First-principles data

[PET-OMat-S (machine-learned potential)] Sc2Se3 [Immm]: volume = 25 Å³/atom
[HSE03] Al₂AsGa₂Sb₃ [R3m, #160]: volume = 28 Å³/atom
[AM05] AgZnGe [F-43m]: volume = 18 Å³/atom
[DFT (PBEsol)] CeO₄Sn [P4/mmm, #123], (001) biaxial strain, ε = -3%: volume = 12 Å³/atom
[r2SCAN+SOC] BaCa₃Sr₂ [P4/mmm, #123]: volume = 51 Å³/atom
[HSE06 hybrid DFT] MgZrCu4 [F-43m]: volume = 15 Å³/atom
[SevenNet-l3i5 (machine-learned potential)] BaCCsFO₃ [P-6m2, #187]: volume = 21 Å³/atom
[SevenNet-l3i5 (machine-learned potential)] BaF₄Sn [P4/mmm, #123]: volume = 19 Å³/atom
[DFT (PBEsol)] GaGeRb [P6₃/mmc, #194]: volume = 29 Å³/atom
[DFT-LDA] AlAsGa₄N₄ [I-4m2, #119], 5 GPa: volume = 12 Å³/atom
[r2SCAN0] Al3P2Bi [P-4m2]: volume = 24 Å³/atom
[HISS] Nb₅Zr [Cmmm, #65], 7.5 GPa: volume = 18 Å³/atom
[r2SCAN meta-GGA] BaMg2Cu [R3m]: volume = 30 Å³/atom
[SevenNet-0 (machine-learned potential)] Fe5Al2 [R-3m]: volume = 12 Å³/atom
[r2SCAN+rVV10] CCdHf₂ [R-3m, #166]: volume = 17 Å³/atom
[r2SCAN+rVV10] Cu₂NiPt [P4/mmm, #123]: volume = 12 Å³/atom